Compound & Symmetry & Theory & Color coordinate L* & CIELAB red-green coordinate a* & CIELAB b* (+ yellow, − blue) & CIELAB chroma C* \\
\hline
rhombohedral YSc2Au4Zn & R-3m & r2SCAN & 80 & 4 & 15 & 15 \\
La3Cu4Si4 & Immm & r2SCAN & 73 & -1 & 2 & 2 \\
GaTi4N3 & P63/mmc & r2SCAN & 84 & -1 & 12 & 12 \\
tetragonal Hf2ZnIn & P4/mmm & r2SCAN & 74 & 3 & 3 & 4 \\
orthorhombic Ca3Ag4Sn4 & Immm & r2SCAN & 80 & 1 & 8 & 8 \\
rhombohedral TiN & R3m & r2SCAN & 78 & -1 & 21 & 22 \\
orthorhombic BaCu2AlSe4 & I222 & r2SCAN+rVV10 & 48 & -1 & -7 & 8 \\
orthorhombic BaPtBi & Imma & r2SCAN+rVV10 & 73 & 0.00 & 1 & 1 \\
monoclinic Cu3Te4 & C2/m & r2SCAN & 90 & -6 & 28 & 29 \\
FrPtTl & C2/m & r2SCAN & 71 & 1 & 0.00 & 1 \\
trigonal Mo3OsBe8 & P3m1 & r2SCAN & 80 & 3 & -1 & 3 \\
tetragonal PdCu3Al4 & P4/mmm & r2SCAN & 87 & -1 & 2 & 2 \\
monoclinic Pd3Ag2Au & P21/m & r2SCAN & 80 & 1 & 5 & 5 \\
Ir3B2 & Fdd2 & r2SCAN & 77 & 1 & 4 & 4 \\
tetragonal Ca2Rh5SiB2 & P4/mbm & r2SCAN & 73 & -2 & 6 & 6 \\
rhombohedral AcAmN2 & R-3m & r2SCAN & 63 & -6 & 5 & 8 \\